Relaxed structures from a DFT study of the gas-phase ligand exchange Ti(CH3)CpCl2 + Al(CH3)3 → Ti(CH3)2CpCl + Al(CH3)2Cl

They can include metastable forms and fragments. Learned potentials proposed many of the starting structures.

The products' complex (1 Al, 9 C, 2 Cl, 17 H and 1 Ti atoms, singlet), relaxed in ωB97X-D3(BJ):
30
pbc="F F F"
Ti 0.214 0.78 0.118
C 1.901 0.899 -1.113
H 2.281 -0.14 -1.1
H 1.638 1.156 -2.151
H 2.691 1.573 -0.754
C -0.902 2.529 -0.958
H -1.064 2.457 -2.034
C 0.249 3.061 -0.326
H 1.101 3.517 -0.827
C 0.092 2.894 1.075
H 0.801 3.199 1.841
C -1.155 2.26 1.299
H -1.545 1.942 2.266
C -1.769 2.036 0.045
H -2.704 1.503 -0.124
Cl -0.649 -0.655 -1.776
Cl -0.997 -1.033 1.393
Al -0.836 -2.428 -0.382
C 0.911 -3.285 -0.293
H 1.151 -3.813 -1.232
H 0.957 -4.027 0.522
H 1.72 -2.556 -0.115
C 1.592 0.568 1.676
H 1.995 -0.447 1.506
H 2.423 1.288 1.662
H 1.104 0.584 2.663
C -2.536 -3.323 -0.675
H -2.74 -4.069 0.113
H -2.549 -3.859 -1.64
H -3.377 -2.609 -0.681

The reactants' complex (1 Al, 9 C, 2 Cl, 17 H and 1 Ti atoms, singlet), relaxed in ωB97X-D3(BJ):
30
pbc="F F F"
Ti 0.615 -1.762 0.596
C -0.973 -2.541 -0.434
H -0.465 -2.864 -1.361
H -1.734 -1.786 -0.674
H -1.432 -3.414 0.053
C -0.036 -2.114 2.783
H -0.073 -3.139 3.153
C -1.089 -1.419 2.135
H -2.095 -1.795 1.959
C -0.596 -0.147 1.753
H -1.137 0.609 1.186
C 0.753 -0.049 2.177
H 1.415 0.795 1.986
C 1.101 -1.265 2.81
H 2.085 -1.531 3.195
Cl 1.496 -0.341 -0.958
Cl 1.979 -3.499 0.633
Al 0.161 1.74 -1.504
C 1.142 2.146 -3.154
H 1.063 1.336 -3.899
H 0.743 3.059 -3.631
H 2.215 2.324 -2.972
C -1.646 0.974 -1.707
H -2.161 0.682 -0.777
H -1.636 0.094 -2.374
H -2.294 1.724 -2.197
C 0.577 2.848 0.075
H 1.645 2.781 0.349
H 0.396 3.907 -0.183
H -0.017 2.646 0.982

An intermediate (1 Al, 9 C, 2 Cl, 17 H and 1 Ti atoms, singlet), relaxed in ωB97X-D3(BJ):
30
pbc="F F F"
Ti -0.298 -0.318 0.807
C -1.792 -1.75 0.49
H -1.418 -2.258 -0.415
H -2.788 -1.336 0.285
H -1.832 -2.472 1.317
C -0.362 1.769 1.88
H 0.078 2.631 1.381
C 0.313 0.858 2.728
H 1.368 0.89 3.001
C -0.603 -0.153 3.103
H -0.374 -1.027 3.71
C -1.852 0.136 2.496
H -2.765 -0.444 2.6
C -1.7 1.327 1.746
H -2.467 1.796 1.133
Cl -1.381 0.631 -1.219
Cl 1.08 -2.047 1.321
Al 0.706 0.143 -1.969
C 1.694 0.633 -0.236
H 2.582 0.23 -0.768
H 1.746 1.731 -0.305
H 1.938 0.357 0.796
C 0.726 -1.761 -2.413
H -0.084 -2.003 -3.123
H 0.626 -2.434 -1.547
H 1.678 -2.021 -2.908
C 1.215 1.512 -3.266
H 1.035 2.533 -2.89
H 2.285 1.442 -3.53
H 0.646 1.404 -4.205
